Simulation summary

transition-state theory on optB88-vdW//r2SCAN+rVV10 run on clean copper (111) surface, reaction AlHMe2 → AlMe2* + H* (AlHMe2 = hydridodimethylaluminium) at a full inhibitor layer of aniline (bound by aniline → C6H6N* + ½ H2; 5.4 per nm²), less one molecule per cell,, surface cell area 1.48 nm², p = 10 Pa (remark: not checked against measurements; with estimated vibrations) finished: log10 of the reaction probability per collision (250 °C) = 0.0
transition-state theory on r2SCAN+rVV10 run on clean TiN(100) surface, reaction C12H28NSi* + H2 → SiMe2(nOct)(NMe2) + H* at a full inhibitor layer of (dimethylamino)dimethyl(octyl)silane (bound by SiMe2(nOct)(NMe2) → SiC12H28N* + ½ H2; 1.1 per nm²), surface cell area 1.78 nm², p = 10 Pa (remark: this method missed its lab check on layers' densities and losses; crowded by its periodic images; the reference surface relaxed to a lower form) finished: log10 of the net rate per site in s⁻¹, ignoring competing reactions (150 °C) = -10.2, log10 of the net rate per site in s⁻¹, ignoring competing reactions (250 °C) = -6.3, log10 of the net rate per site in s⁻¹, ignoring competing reactions (350 °C) = -3.7, log10 of the net rate per site in s⁻¹, ignoring competing reactions (450 °C) = -2.3
transition-state theory on r2SCAN+rVV10 run on methylated amorphous SiO2 (a model of SiOCH), with 2.8 Si-CH3 and 1.4 OH per nm², carrying the product of O-H* + Mo(PhEt)2 → O-Mo(PhEt)(PhEt·H)*, reaction Mo(PhEt)(PhEt·H)* + H2 → MoH(PhEt)* + PhEt·H2, surface cell area 1.45 nm², p = 10 Pa (remark: not checked against measurements; a lower path may exist; one patch of a glass that a learned potential made; the precursor's own reaction is doubtful; the slab may have a lower form) finished: Arrhenius activation energy of the reaction from the adsorbed state (250 °C) = 0.86 eV, log10 of the prefactor of the reaction from the adsorbed state in s⁻¹ (250 °C) = 10.3, log10 of the rate constant of the reaction from the adsorbed state in s⁻¹ (250 °C) = 2.0, log10 of the reverse rate constant in s⁻¹ (250 °C) = 11.1, log10 of the reaction probability per collision (250 °C) = -11.0
ωB97M-V//r2SCAN+rVV10 run on amorphous HfO2 with 6.7 OH per nm², reaction [C6H6N]* + HfCpCl3 → Cl* + [C6H6N]Hf(C5H5)Cl2 (HfCpCl3 = trichloro(cyclopentadienyl)hafnium) at a full inhibitor layer of aniline (bound by aniline + OH* → C6H6N* + H2O; 4.2 per nm²), less one molecule per cell,, 1.19 nm² cell (remark: not checked against measurements; one patch of a glass that a learned potential made) finished: reaction energy (from the separated reactants to the separated products) = 0.24 eV